DFT results

Formula	Space group	System	Theory	Remark	WF [eV]
CaZnSn(001) surface	Pnma	11.9 Å slab	HSE06	doubtful	2.44
Sr2LaTe3	P-3m1	(11-20) surface, 9.2 Å film	HSE06	doubtful	2.68
CaSc2Zn9	C2/m	(100) surface, 12.8 Å film	HISS	-	3.93
Ti8C3N2(110) surface	C2/m	10.2 Å slab	r2SCAN+D3(BJ)-ATM	-	3.26
YPt2Al(11-20) surface	R-3m	4.3 Å slab	r²SCAN	-	4.25
WReSe4	Pmmn	two-dimensional structure, 3-layer stack	LDA	-	4.39
YAlSi2(10-11) surface	P-3m1	16.9 Å slab	MS1	-	4.25
Ir2CoPt(11-20) surface	R3m	4.0 Å slab	HISS	-	4.29